Computed values

r2SCAN+rVV10 predicts that Cd3BeSe4 (I-42m) has a calculated density of 5.50 g/cm^3, a decomposition energy ΔE_d (compound minus competing phases) of 20 meV atom⁻¹ and an atomization energy per atom of 3.10 eV/atom. a fit to the RPA's screening (on r2SCAN's bands) predicts that Ba3V2O8 (R-3m) has a screening wavenumber of 1.38 Å⁻¹. Experiment gives As2O3 (phase not stated) a formation enthalpy of -656.8 kJ/mol. r2SCAN+rVV10 gives As2O3 (P2_1) an E_form of -1.3 eV/atom. evGW0 from r2SCAN gives Pd(NO3)2 (P21/c) an E_g^dir (evGW₀) of 4.41 eV. G0W0 with spin-orbit coupling gives Bi7Ta3O18 (P1) a computed E_gap of 3.7 eV. DFT (r2SCAN) gives HfNi2ZnAl4 (I4/mmm) a calculated density of 6.86 g/cm^3, a decomposition energy ΔE_d (compound minus competing phases) of 41 meV atom⁻¹, an atomization energy per atom of 4.47 eV/atom and a DOS at E_F of 0.38 per eV per atom. r2SCAN+rVV10 predicts that K2PdF5 (Cmcm) has a maximum local magnetic moment of 0.45 μ_B, a saturation magnetization of 0.00 T and a lowest energy among non-FM spin configurations, referenced to FM of -56 meV per magnetic atom. a search for surface states (r2SCAN) gives PtSnS (P2_13) a surface band gap (semilocal DFT) of 0.66 eV. r2SCAN+rVV10 predicts that TaTe3 (Cmcm) has a calculated density of 8.71 g/cm^3, a decomposition energy ΔE_d (compound minus competing phases) of 15 meV atom⁻¹, an atomization energy per atom of 4.29 eV/atom and a DOS at E_F of 0.43 per eV per atom. hybrid DFT (HSE06) predicts that Zn4SeS3 (I-42m) has an E_form of -0.9 eV/atom. hybrid DFT (HSE06) predicts that Rb4CaBr6 (R-3c) has a computed minimum direct band gap of 5.45 eV. vdW-DF3-opt2 predicts that Nd2BC (4 0 -3) (C2/m) has a surface formation energy of 1.0 J m-2. r2SCAN+rVV10 gives the (10-12) surface of Zr2Se (P63/mmc) a surface formation energy of 1.8 J m-2. DFT (r2SCAN) gives Sc5N4 (C2/m) an E_form of -2.0 eV/atom. DFT (r2SCAN) gives BaSrAs3 (1 0 1) (Pnna) (remark: on (101), N next to Ba and Sr, H to As and Sr) a NH3 dissociation barrier starting from the gas-phase molecule at the r2SCAN level of 0.33 eV, a kinetic barrier to dissociation of surface-bound NH3 with the r2SCAN meta-GGA of 1.09 eV, a r2SCAN TS energy for NH3 dissociation relative to the gas-phase molecule and clean surface of 0.334 eV and a DFT-r2SCAN energy of side-by-side NH3 dissociation products of -0.48 eV. hybrid DFT (HSE06) gives half-Heusler LiMgSb (F-43m) a computed E_gap of 1.7 eV. the study of adsorption in HSE06 (starting from r2SCAN's structures) predicts that BaPtAs2 (0 1 0) (Cmcm) has a sulfur adsorption energy calculated with the HSE06 hybrid functional of -0.079 eV. r2SCAN+rVV10 gives Cu2ZnGeTe3Se (Cm) a shear modulus of 27 GPa and a modulus of elasticity in tension of 71 GPa. r2SCAN+rVV10 predicts that SiTe (C2/m) has an E_form of 0.0 eV/atom. PBEsol, at the ground state's structure gives LaAg(CO3)2 (C2/c) an estimated energy separation from the Ce³⁺ 5d state to the conduction band minimum of 0.22 eV. derived from r2SCAN, and from the RPA on the lowest face (on RPBE's orbitals, with r2SCAN's relaxation) predicts that ilmenite-type ZnTiO3 (R-3) has a Griffith fracture toughness K_Ic from the RPA surface energy of 0.478 MPa √m. the study of adsorption in HSE06 (starting from r2SCAN's structures) gives Ti16C5N3 (2 0 1) (Cm) (remark: on one of two sides that nearly tie) a hydrogen adsorption energy calculated with the HSE06 hybrid functional of -1.49 eV, a nitrogen adsorption energy calculated with the HSE06 hybrid functional of -4.20 eV and a HSE06 adsorption energy difference ΔE_H* − ΔE_N* of 2.72 eV. DD-r2SCANH with spin-orbit coupling predicts that Nb3TeI3Cl4 (P3m1) has a computed E_gap of 1.7 eV. DFT (r2SCAN) predicts that Heusler MgNi2In (3 3 1) (NM calculation) has a work function of 4.1 eV. r2SCAN+rVV10 predicts that MgGe2B2O8 (1 0 0) (P-1) has a surface formation energy of 0.6 J m-2. DFT (r2SCAN) predicts that the point defect O_i in Zr4SiC3 (P6_3/mmc) (remark: with the framework broken) has an E_b of one added O atom of 3.61 eV. r2SCAN+U gives PrMoO4 (C2/c) a calculated density of 6.18 g/cm^3 and a decomposition energy ΔE_d (compound minus competing phases) of -7 meV atom⁻¹. r2SCAN+rVV10 predicts that Cs6K7 (10-14) (P6_3/mmc) has a surface formation energy of 0.1 J m-2. BEEF-vdW, on RPBE's structures gives the (212) surface of Mo2RuB2 (P4/mnc) (slab: large) a H adsorption energy (BEEF-vdW) of -0.71 eV. DFT (r2SCAN) predicts that Tb2Ir2Ge (C2/c) has a calculated density of 12.81 g/cm^3, a decomposition energy ΔE_d (compound minus competing phases) of 2 meV atom⁻¹ and a DOS at E_F of 0.61 per eV per atom. an optimally tuned hybrid with spin-orbit coupling gives ScInF6 (R-3) a computed E_gap of 11.6 eV. DFT-PBEsol gives ZrAl4C4 (P-3m1) a bulk modulus of 182 GPa.